First-principles data

Task: estimate the r2SCAN+rVV10//rev-vdW-DF2 result for CH3OH* on hfac-precovered Rh(111) (1.3 hfac/nm²) (1.57 nm² cell, hfac: hexafluoroacetylacetonate) (remark: the same calculation in rev-vdW-DF2 missed its lab check on clean surfaces; the slab's lower magnetic state isn't used; the clean surface's cell may differ in width).
Answer: shift in adsorption energy vs. the clean surface (positive if weaker) -0.51 eV

Q: What does optB88-vdW//rev-vdW-DF2 give for Ru(CO)4 on Ru(0001) with 3.9 preadsorbed CO per nm² (slab cell with a surface area of 1.02 nm²) (remark: the same calculation in rev-vdW-DF2 missed its lab check on clean surfaces; a ligand is bound by another atom than usual; an adsorbed state may be short-lived; it may split as it lands)?
A: The shift in adsorption energy vs. the clean surface (positive if weaker) is 0.06 eV.

Q: What does RPBE//rev-vdW-DF2 give for Mo(N(CH3)2)4 adsorbed on Mo(321) precovered with 6.6 CO per nm² (slab cell with a surface area of 1.67 nm²) (remark: the same calculation in rev-vdW-DF2 missed its lab check on clean surfaces; the layer rearranges into a higher form than its reference, and a lower one may exist; an adsorbed state may be short-lived)?
A: The shift in adsorption energy vs. the clean surface (positive if weaker) is 1.51 eV.